Calculated properties

crystal & symmetry & system & theory & result \\
\hline
tetragonal ordered Cd$_{0.6}$Mg$_{0.4}$Se$_{0.2}$Te$_{0.8}$ & I$\bar{4}$m2, tetragonal & at 1 GPa & DFT (r2SCAN) & static dielectric constant 9.0 \\
orthorhombic ordered Cd$_{0.2}$Mg$_{0.8}$S$_{0.2}$Te$_{0.8}$ & Imm2, orthorhombic & - & hybrid DFT (HSE06) & computed band gap 2.51 eV \\
rhombohedral K$_4$HgSb$_2$ & R$\bar{3}$m, rhombohedral & - & DFT (r2SCAN) & formation energy -0.57 eV/atom \\
monoclinic Sr$_2$MgB$_2$S$_6$ & C2/m, monoclinic & - & DFT (r2SCAN) & hole mass (harmonic mean over directions) 0.683 m_e; highest zone-centre vibration of the computed cell 863.7 cm⁻¹ \\
tetragonal ordered In$_{0.5}$Al$_{0.25}$Ga$_{0.25}$Se & I$\bar{4}$2m, tetragonal & - & DFT (LDA) & lowest optical phonon at the zone centre (negative if imaginary) -43.75 cm⁻¹ \\
Na2HOCl & P21/m & - & DFT (LDA) & computed band gap 3.70 eV \\
monoclinic TiB$_3$N$_4$ & Pm, monoclinic & - & DFT (r2SCAN) & volume 7.8 Å³/atom \\
ε-indium sulphide & - & -1% biaxial strain in the (11-20) plane & hybrid DFT (HSE06) & strain normal to the (11-20) plane 1.004 % \\